PET-OMat-S (machine-learned potential) predicts that a B20 CoSi(001) slab (4.4-Å-thick slab) has a γ_surf of 1.9 J/m^2.